RPBE ΔSCF on r²SCAN+rVV10 geometries run on structurally distorted (100)-oriented cubic TaN with a bare surface, surface Ta atom (bonded to 5 N, and to Cl of the adsorbate; 0.5 Å below the adsorbate-free surface's top heavy atom; one of 3 alike) beside reacted GaCl3 (split into Cl2Ga (on Ta) and Cl (on Ta)), adsorbate coverage of 0.65 per nm² (remark: its lab check passed, but had no case like this; the thin slab distorts; the surface is metastable, as it has a lower form; the slab is probably too thin, so it may be 0.4 eV off; its calibration, in a metal, may not carry over; other products may be lower) finished: binding energy of the Ta 4f7/2 photoemission line (zero at the Fermi level, calibrated using one measured line) = 23.89 eV